DFT-PBEsol run on Gd2VAsO8 in I-4m2, 1 + 1 superlattice finished: speed of sound (shear waves, polycrystal) = 2.898 km s⁻¹, elastic-constant Debye temperature TD = 406.6 K
DFT-PBEsol run on RbCsKCu3P2 in R3m, 1 + 1 superlattice finished: speed of sound (shear waves, polycrystal) = 1.502 km s⁻¹, elastic-constant Debye temperature TD = 171.5 K
DFT-PBEsol run on orthorhombic Fe1 Ru1 Ta6 in Amm2, superlattice with a 1 + 1 repeat finished: speed of sound (shear waves, polycrystal) = 2.342 km s⁻¹, elastic-constant Debye temperature TD = 310.0 K
DFT-PBEsol run on monoclinic Ge1 Ni2 Si1 Ti2 in P21/m, superlattice with a 2 + 2 repeat finished: speed of sound (shear waves, polycrystal) = 3.934 km s⁻¹, elastic-constant Debye temperature TD = 551.8 K
hybrid DFT (HSE06) run on MoWSiGe3 in Amm2, 1 + 1 superlattice finished: speed of sound (shear waves, polycrystal) = 4.189 km s⁻¹, elastic-constant Debye temperature TD = 562.7 K
DFT-PBEsol run on monoclinic B1 Ga1 Mn1 in C2/m finished: speed of sound (shear waves, polycrystal) = 4.038 km s⁻¹, elastic-constant Debye temperature TD = 614.9 K